{"formula": "Hf4Ni5Sn4", "sg": "R3m, No. 160", "xc": "GGA-PBEsol", "net magnetization [Bohr magnetons per atom]": 0.0}
{"formula": "KLiMgTe2", "sg": "I-4m2, No. 119", "xc": "r²SCAN", "mean atomic volume [Å^3/atom]": 31}
{"formula": "Au3In2Bi", "sg": "R-3m, No. 166", "xc": "r²SCAN", "mean atomic volume [Å^3/atom]": 24}
{"formula": "LuBiTa2O8", "sg": "P2, No. 3", "xc": "r²SCAN", "net magnetization [Bohr magnetons per atom]": 0.0}
{"formula": "FeP", "sg": "P4_2/mmc, No. 131", "xc": "GGA-PBE", "net magnetization [Bohr magnetons per atom]": 0.0}
{"formula": "Ni2ZnB", "sg": "C2/m, No. 12", "xc": "r²SCAN", "mass per unit volume [g cm⁻³]": 8.15, "energy above the convex hull of competing phases [meV atom⁻¹]": -4, "cohesive energy E_c [eV atom⁻¹]": 4.53, "DOS at E_F [per eV per atom]": 0.34}
{"formula": "GdAl2C2", "sg": "P-3m1", "xc": "r²SCAN", "mean atomic volume [Å^3/atom]": 13}
{"formula": "Eu2Ni3Si5", "sg": "Ibam, No. 72", "xc": "GGA-PBE", "mass per unit volume [g cm⁻³]": 6.55, "energy above the convex hull of competing phases [meV atom⁻¹]": -24, "cohesive energy E_c [eV atom⁻¹]": 4.78, "DOS at E_F [per eV per atom]": 0.68}